{"formula": "SnIn4Ag3Ba2", "sg": "P-4m2, no. 115", "xc": "r2SCAN meta-GGA", "free-carrier plasma frequency [eV]": 4.25, "root mean square (RMS) electron velocity on the Fermi surface [×10⁵ m/s]": 6.40, "ρ·λ [×10⁻¹⁶ Ω m²]": 18.1, "min. plasma freq. [eV]": 2.97, "largest principal plasma frequency [eV]": 4.76, "ρλ product along the best axis [×10⁻¹⁶ Ω m²]": 14.5}
{"formula": "NiCaBaF7", "sg": "P21/c, no. 14", "xc": "r2SCAN+U", "NN Ni–F separation [Å]": 1.84, "NN Ca–F separation [Å]": 2.20, "NN Ba–F separation [Å]": 2.59}
{"formula": "Rh2Ga4In12O15", "sg": "Pmn21, no. 31", "xc": "r2SCAN meta-GGA", "E above hull [meV/atom]": 0.0, "cohesive energy Ec [eV atom⁻¹]": 4.41, "ρ_calc [g/cm^3]": 7.06}
{"formula": "In2MgF8", "sg": "C2/m, no. 12", "xc": "r2SCAN meta-GGA", "valence-band separation Ev1 − Ev2 [eV]": 0.04}
{"formula": "Bi3SnBa2", "sg": "Pnma, no. 62", "xc": "r2SCAN+rVV10", "calculated band gap in the presence of spin-orbit coupling [eV]": 0.00}
{"formula": "InPd4Ni", "sg": "C2/m, no. 12", "xc": "r2SCAN meta-GGA", "NN Ni–Pd separation [Å]": 2.73, "NN Pd–In separation [Å]": 2.73, "nearest-neighbour Pd–Pd distance [Å]": 2.73}
{"formula": "LaBa5Si6", "sg": "Pnma, no. 62", "xc": "r2SCAN meta-GGA", "average volume per atom [A^3/atom]": 31.9}
{"formula": "Rh3HfLa2As4", "sg": "P-4m2, no. 115", "xc": "r2SCAN meta-GGA", "real part ε1 of the complex permittivity for 633 nm light": 5.5, "ε″(633 nm)": 16}
{"formula": "CuAsTeO6", "sg": "P-31c, no. 163", "xc": "r2SCAN+U", "modulus of the oxygen nuclear quadrupole coupling e²Qq/h [MHz]": 8.00, "frequency of the uppermost O NQR line [MHz]": 2.22}
{"formula": "CrNaRb2O4", "sg": "P21, no. 4", "xc": "r2SCAN+U", "magnetic moment at the Cr site [Bohr magnetons]": 0.77}
{"formula": "Y2TlCsSe4", "sg": "P-6m2, no. 187", "xc": "r2SCAN+rVV10", "density of states effective mass for electrons [m₀]": 2.4, "effective conduction band density of states (300 K) [cm⁻³]": 9.2e+19, "ΔE to next CB [eV]": 0.24, "hole effective mass mp* [m₀]": 0.71, "density-of-states mass md* for holes [m₀]": 1.0, "valence-band effective DOS at 300 K [cm⁻³]": 2.6e+19}
{"formula": "RhIrZnSi", "sg": "F-43m", "xc": "r2SCAN meta-GGA", "R(450 nm) [%]": 47, "R(550 nm) [%]": 46, "R(633 nm) [%]": 47, "R(650 nm) [%]": 47}
{"formula": "SnRhMnO6", "sg": "P42nm, no. 102", "xc": "r2SCAN+U", "Vzz at the Mn nucleus [×10²¹ V/m²]": 1.84, "manganese electric field gradient (EFG) asymmetry parameter": 0.84, "modulus of the manganese nuclear quadrupole coupling e²Qq/h [MHz]": 14.7, "frequency of the uppermost Mn NQR line [MHz]": 3.99, "Vzz at the Rh nucleus [×10²¹ V/m²]": -14.7, "rhodium electric field gradient (EFG) asymmetry parameter": 0.34}
{"formula": "NbIrGa", "sg": "P-62m", "xc": "r2SCAN meta-GGA", "real part ε1 of the complex permittivity for 633 nm light": 18, "ε″(633 nm)": 30}
{"formula": "Rh4BaSe8", "sg": "C2/m, no. 12", "xc": "r2SCAN meta-GGA", "me* at 7° from c [m₀]": 0.37, "electron effective mass along the b axis [m₀]": 0.65, "effective electron mass at 7° to the a* axis [m₀]": 2.4}
{"formula": "Ni2YbAs2", "sg": "I4/mmm, no. 139", "xc": "r2SCAN meta-GGA", "enthalpy of formation [eV atom⁻¹]": -0.78}